Calculated properties

We ran r2SCAN ΔSCF on r2SCAN+rVV10 geometries on a surface O atom (bonded to Zn, and to Si of the adsorbate; accepting an H bond from O; 0.6 Å above the adsorbate-free surface's top heavy atom) beside reacted SiHCl3 (split into Cl2HSi (on O) and Cl (on Zn)) on hydroxylated wurtzite ZnO(0001), with 5.6 bridging OH per nm² (coverage 0.92 per nm²) (remark: its lab check passed, but had no case like this; the slab has an unscreened polarization field; the slab's own field lowers the top's lines by roughly 0.2 eV against the substrate's; other products may be lower) and found that its O 1s BE (vs. E<sub>vac</sub> of the adsorbate-free surface, one-point calibration to experiment) is 534.17 eV, its O 1s core-level shift with respect to the substrate line is 0.89 eV and its initial-state contribution to the O 1s core-level shift relative to the substrate peak is -0.04 eV.
When an O atom (in O2S; bonded to S, and to Si of the surface; one of 2 alike) of reacted SO2 (inserted into a surface Si-Si bond) on (2×1)-reconstructed Si(100) surface with one Si–OH and one Si–H per dimer, all Si–OH on the same side of the row (coverage 0.85 per nm²) is calculated with r2SCAN ΔSCF on r2SCAN+rVV10 geometries (remark: its lab check passed, but had no case like this; the surface is metastable, as it has a lower form; other products may be lower), the O 1s BE (vs. E<sub>vac</sub> of the adsorbate-free surface, one-point calibration to experiment) is 536.64 eV.
We ran r2SCAN ΔSCF on r2SCAN+rVV10 geometries on a surface O atom (bonded to In, and to Ta of the adsorbate; 0.3 Å above the adsorbate-free surface's top heavy atom) beside the adsorbed product of the step O-H* + Ta(NMe2)5 → O-Ta(NMe2)4* + HNMe2 on hydroxylated bixbyite In2O3(111), with 3.4 bridging OH per nm² (coverage 0.56 per nm²) (remark: its lab check passed, but had no case like this; the product may have lower forms) and found that its O 1s BE (vs. E<sub>vac</sub> of the adsorbate-free surface, one-point calibration to experiment) is 534.45 eV, its O 1s core-level shift with respect to the substrate line is 0.58 eV, its initial-state contribution to the O 1s core-level shift relative to the substrate peak is 0.40 eV and its final-state relaxation term in BE(O 1s) − BE(substrate O 1s) is 0.18 eV.
We ran PBEsol ΔSCF on r2SCAN+rVV10 geometries on a surface O atom (bonded to Ga, and to W of the adsorbate; 0.7 Å above the adsorbate-free surface's top heavy atom) beside reacted WF6 (split into F5W (on Ga and O) and F (on Ga)) on clean (010) surface of β-Ga<sub>2</sub>O<sub>3</sub> (coverage 0.73 per nm²) (remark: its lab check passed, but had no case like this; the surface is metastable, as it has a lower form; other products may be lower) and found that its O 1s BE (vs. E<sub>vac</sub> of the adsorbate-free surface, one-point calibration to experiment) is 537.42 eV and its O 1s core-level shift with respect to the substrate line is 0.99 eV.
We ran r2SCAN ΔSCF on r2SCAN+rVV10 geometries on an O atom (in CH5O3Si; bonded to 2 O) of the adsorbed product of the step O-SiH2Me* + O3 → O-SiHMe(OOOH)* (earlier: SiH3Me binds at O-H and loses H as H2) on α-cristobalite SiO2(101) with 4.9 single silanols per nm² (coverage 0.61 per nm²) (remark: its lab check passed, but had no case like this; the product may have lower forms; less sure, as electrons probably drifted into a level that the hole pulls down) and found that its O 1s BE (vs. E<sub>vac</sub> of the adsorbate-free surface, one-point calibration to experiment) is 540.81 eV, its O 1s core-level shift with respect to the substrate line is 2.84 eV and its final-state relaxation term in BE(O 1s) − BE(substrate O 1s) is -0.18 eV.
We ran r2SCAN ΔSCF on r2SCAN+rVV10 geometries on a surface O atom (bonded to 3 Hf; 3.2 Å below the adsorbate-free surface's top heavy atom) beside intact adsorbed AlMe2(OiPr) on monoclinic HfO<sub>2</sub>(-111) fluorinated to 18.3 F atoms/nm² (coverage 0.76 per nm²) (remark: its lab check passed, but had no case like this; the surface is metastable, as it has a lower form; a bond of the surface opens) and found that its O 1s BE (vs. E<sub>vac</sub> of the adsorbate-free surface, one-point calibration to experiment) is 537.62 eV, its O 1s core-level shift with respect to the substrate line is -0.22 eV, its initial-state contribution to the O 1s core-level shift relative to the substrate peak is -0.22 eV and its final-state relaxation term in BE(O 1s) − BE(substrate O 1s) is 0.00 eV.
We ran PBEsol ΔSCF on r2SCAN geometries on an O atom (bonded to 2 Hf at 2.01 to 2.02 Å and 1 Ti at 2.11 Å; 2.9 Å from the defect's centre; 2.1 Å into the monoclinic HfO2(001) from the electrode's outer plane) at interstitial B (0.6 Å outside the electrode's outer plane) in a stack of monoclinic HfO2(001) between Ti3AlC(001) electrodes (remark: atoms' shifts narrowly missed their lab check; one small model of the interface; the stack's own moments are left out; the oxide's binding energies are probably too high) and found that its O 1s core-electron binding energy (CEBE) from the Fermi level, with one-line calibration to experiment is 530.80 eV.
We ran RPBE ΔSCF on r2SCAN+rVV10 geometries on an O atom (bonded to C and Ti) of intact adsorbed Ti(OiPr)4 on clean Cu(111) (coverage 0.67 per nm²) (remark: its lab check passed, but had no case like this; the hole is probably overscreened in this small cell; a charge-transfer final state, so the main line may lie higher) and found that its O 1s core-level binding energy (CLBE, Fermi-level reference, aligned to one measured peak) is 532.25 eV.
When a surface O atom (bonded to 3 La, and to W of the adsorbate; 0.7 Å below the adsorbate-free surface's top heavy atom) beside the adsorbed product of the step O-H* + WF6 → O-WF5* + HF on hydroxylated hexagonal La2O3(0001), with 10.0 OH per nm² (coverage 0.83 per nm²) is calculated with HSE06 ΔSCF on r2SCAN+rVV10 geometries (remark: its lab check passed, but had no case like this; one of several forms of this termination; the surface is metastable, as it has a lower form; the product may have lower forms; a little less sure, as it converged slowly), the O 1s BE (vs. E<sub>vac</sub> of the adsorbate-free surface, one-point calibration to experiment) is 533.98 eV.
We ran RPBE ΔSCF on r2SCAN+rVV10 geometries on an O atom (bonded to C and Hf, and to Ru of the surface; one of 3 alike) of intact adsorbed Hf(OiPr)4 on clean Ru(0001) (coverage 0.63 per nm²) (remark: its lab check passed, but had no case like this) and found that its O 1s core-level binding energy (CLBE, Fermi-level reference, aligned to one measured peak) is 530.92 eV.
We ran r2SCAN ΔSCF on r2SCAN+rVV10 geometries on a surface O atom (bonded to Ir, and to Ti of the adsorbate; 0.7 Å above the adsorbate-free surface's top heavy atom) beside intact adsorbed Ti(OMe)4 on p(2×2)-O/Ir(111) (0.25 ML, fcc hollow) (coverage 0.98 per nm²) (remark: its lab check passed, but had no case like this; a bond of the surface opens) and found that its O 1s core-level binding energy (CLBE, Fermi-level reference, aligned to one measured peak) is 529.33 eV.
We ran HSE06 ΔSCF on r2SCAN+rVV10 geometries on a surface O atom (bonded to Ta, and to Al of the adsorbate; 1.2 Å below the adsorbate-free surface's top heavy atom) beside the adsorbed product of the step O-H* + O-AlEt2* → (O)2AlEt* + C2H6 (earlier: AlEt3 monomer binds at O-H and loses Et as C2H6) on amorphous Ta<sub>2</sub>O<sub>5</sub> with 4.7 OH groups/nm² (coverage 0.79 per nm²) (remark: its lab check passed, but had no case like this; one small patch, and a learned potential made the glass; the surface is metastable, as it has a lower form; the product may have lower forms) and found that its O 1s BE (vs. E<sub>vac</sub> of the adsorbate-free surface, one-point calibration to experiment) is 534.66 eV and its O 1s core-level shift with respect to the substrate line is -0.66 eV.
When a surface O atom (bonded to H and 2 Zr, and to Zr of the adsorbate; level with the adsorbate-free surface's top heavy atom) beside the adsorbed product of the step O-H* + Zr(NEtMe)4 → O-Zr(NEtMe)3* + HNEtMe on hydroxylated monoclinic ZrO2(001), with 7.5 bridging OH per nm² (coverage 0.93 per nm²) is calculated with HSE06 ΔSCF on r2SCAN+rVV10 geometries (remark: its lab check passed, but had no case like this; the product may have lower forms), the O 1s BE (vs. E<sub>vac</sub> of the adsorbate-free surface, one-point calibration to experiment) is 536.92 eV and the O 1s core-level shift with respect to the substrate line is 1.87 eV.
When an O atom (bonded to W; accepting an H bond from O) of intact adsorbed WOCl4 on hydroxyl-terminated α-Al<sub>2</sub>O<sub>3</sub>(0001) at a bridging OH coverage of 15.3 nm⁻² (coverage 0.73 per nm²) is calculated with PBEsol ΔSCF on r2SCAN+rVV10 geometries (remark: its lab check passed, but had no case like this; a bond of the surface opens; less sure, as electrons probably drifted into a level that the hole pulls down), the O 1s BE (vs. E<sub>vac</sub> of the adsorbate-free surface, one-point calibration to experiment) is 535.65 eV and the O 1s core-level shift with respect to the substrate line is 1.31 eV.
We ran r2SCAN ΔSCF on r2SCAN+rVV10 geometries on a surface O atom (bonded to H and Si, and to Hf of the adsorbate; donating an H bond to O; 1.3 Å below the adsorbate-free surface's top heavy atom) beside intact adsorbed Hf(OMe)4 on amorphous Si<sub>2</sub>N<sub>2</sub>O surface with NH<sub>2</sub>, OH and NH densities of 1.7, 3.4 and 3.4 nm⁻², respectively (coverage 0.85 per nm²) (remark: its lab check passed, but had no case like this; one small patch, and a learned potential made the glass; the surface is metastable, as it has a lower form) and found that its O 1s BE (vs. E<sub>vac</sub> of the adsorbate-free surface, one-point calibration to experiment) is 537.31 eV, its O 1s core-level shift with respect to the substrate line is 0.96 eV, its initial-state contribution to the O 1s core-level shift relative to the substrate peak is 0.71 eV and its final-state relaxation term in BE(O 1s) − BE(substrate O 1s) is 0.25 eV.
We ran PBEsol ΔSCF on r2SCAN+rVV10 geometries on an O atom (in C4H8O; bonded to C, and to Ti of the surface; accepting an H bond from O) of reacted butanal (turned into C4H9O2 (with OH from the slab, on Ti)) on hydroxylated anatase TiO2(001), with 4.7 terminal OH per nm² (coverage 0.78 per nm²) (remark: the real surface's full reconstruction is left out; other products may be lower) and found that its O 1s BE (vs. E<sub>vac</sub> of the adsorbate-free surface, one-point calibration to experiment) is 536.91 eV and its O 1s core-level shift with respect to the substrate line is 1.22 eV.
We ran PBEsol ΔSCF on r2SCAN+rVV10 geometries on an O atom (in Cl2MoO2; bonded to Mo, and to Sn of the surface) of reacted MoO2Cl2 (turned into Cl2FMoO2 (with F from the slab, on F and Sn)) on fluorinated rutile SnO2(110), with 4.7 terminal F and 4.7 bridging F per nm² (coverage 0.78 per nm²) (remark: its lab check passed, but had no case like this; other products may be lower) and found that its O 1s BE (vs. E<sub>vac</sub> of the adsorbate-free surface, one-point calibration to experiment) is 537.23 eV and its O 1s core-level shift with respect to the substrate line is -1.29 eV.
When an O atom (in C12H9Co2O6; bonded to C; O-C 1.17 Å; one of 4 alike) of reacted dicobalt hexacarbonyl tert-butylacetylene (split into C12H9Co2O6 (on Pt) and H (on Pt)) on clean Pt(111) (coverage 0.94 per nm²) is calculated with PBEsol ΔSCF on r2SCAN+rVV10 geometries (remark: its lab check passed, but had no case like this; other products may be lower), the O 1s core-level binding energy (CLBE, Fermi-level reference, aligned to one measured peak) is 531.10 eV.
We ran r2SCAN ΔSCF on r2SCAN+rVV10 geometries on an O atom (bonded to H and C) of intact adsorbed acetic acid on clean Pd(111) (coverage 0.95 per nm²) and found that its O 1s core-level binding energy (CLBE, Fermi-level reference, aligned to one measured peak) is 533.00 eV.
When an O atom (in O4Ru; bonded to Ru) of reacted RuO4 (split into O3Ru (on Ga and N) and O (on Ga)) on pristine GaN(10-10) (coverage 1.01 per nm²) is calculated with PBEsol ΔSCF on r2SCAN+rVV10 geometries (remark: its lab check passed, but had no case like this; other products may be lower; less sure, as electrons probably drifted into a level that the hole pulls down), the O 1s BE (vs. E<sub>vac</sub> of the adsorbate-free surface, one-point calibration to experiment) is 535.46 eV.
When an O atom (bonded to H and P; one of 2 alike) of intact adsorbed BuPO3H2 on clean Mo(110) (coverage 0.65 per nm²) is calculated with RPBE ΔSCF on r2SCAN+rVV10 geometries (remark: its lab check passed, but had no case like this), the O 1s core-level binding energy (CLBE, Fermi-level reference, aligned to one measured peak) is 533.17 eV.
When an O atom (in CH3O3S; bonded to S, and to Y of the surface; one of 3 alike) of the adsorbed product of the step OH* + MeSO3H → O3SMe* + H2O on hydroxylated bixbyite Y<sub>2</sub>O<sub>3</sub>(111) surface with 3.1 bridging OH groups per nm² (coverage 0.52 per nm²) is calculated with HSE06 ΔSCF on r2SCAN+rVV10 geometries (remark: its lab check passed, but had no case like this; the product may have lower forms), the O 1s BE (vs. E<sub>vac</sub> of the adsorbate-free surface, one-point calibration to experiment) is 536.75 eV and the O 1s core-level shift with respect to the substrate line is 3.95 eV.
When an O atom (in C6H15O3Ti; bonded to H and Ti; accepting an H bond from O) of the adsorbed product of the step O-Ti(OiPr)3* + H2O → O-Ti(OH)(OiPr)2* + iPrOH (earlier: Ti(OiPr)4 binds at O-H and loses OiPr as iPrOH) on amorphous InGaZnO<sub>4</sub> with 6.9 OH groups/nm² (coverage 0.86 per nm²) is calculated with r2SCAN ΔSCF on r2SCAN+rVV10 geometries (remark: its lab check passed, but had no case like this; one small patch, and a learned potential made the glass; the surface is metastable, as it has a lower form; the product may have lower forms), the O 1s BE (vs. E<sub>vac</sub> of the adsorbate-free surface, one-point calibration to experiment) is 535.91 eV, the O 1s core-level shift with respect to the substrate line is 1.36 eV, the initial-state contribution to the O 1s core-level shift relative to the substrate peak is 0.30 eV and the final-state relaxation term in BE(O 1s) − BE(substrate O 1s) is 1.06 eV.
When a surface O atom (bonded to H, Si and Ge; 1.4 Å below the adsorbate-free surface's top heavy atom) beside intact adsorbed RuO4 on Si0.5Ge0.5(100), with OH on each dimer's Si and H on its Ge, on alternate sides of the row (coverage 0.82 per nm²) is calculated with HSE06 ΔSCF on r2SCAN+rVV10 geometries (remark: its lab check passed, but had no case like this; one random arrangement of the alloy; at best metastable, as a reacted form is lower; a bond of the surface opens), the O 1s BE (vs. E<sub>vac</sub> of the adsorbate-free surface, one-point calibration to experiment) is 537.30 eV.